r2SCAN on r2SCAN+rVV10 geometries gives one CH4 molecule in organosilicate glass (SiCOH) with two methyl groups to three Si (modelled as Si27C18O45H54) (at one cell's bottleneck, centred 1.77 Å from the nearest atom of the undisturbed glass, closest contact H to H 2.15 Å) (remark: not checked against measurements; the glass is a bond-switching model; the gas only turns or shifts at the saddle; one of the path's saddles is unconfirmed, so the barrier may be too low; a lower path may be missing; the top is approximate, as no saddle converged) a barrier to permeation (highest point of the easiest path through the glass, relative to the free gas) of 0.35 eV and a barrier to diffusion (highest point of the easiest path through the glass, relative to the lowest site) of 0.37 eV.
r2SCAN on r2SCAN+rVV10 geometries predicts that one Ne atom in amorphous SiO2 network (closest guest–host pair Ne···O at 2.51 Å, in one cell's bottleneck, bounded by a ring of 6 Si plus 6 O and centred 2.3 Å from the nearest atom of the glass without the guest) (remark: not checked against measurements; a learned potential made the glass) has a barrier to permeation (highest point of the easiest path through the glass, relative to the free gas) of 0.35 eV and a barrier to diffusion (highest point of the easiest path through the glass, relative to the lowest site) of 0.42 eV.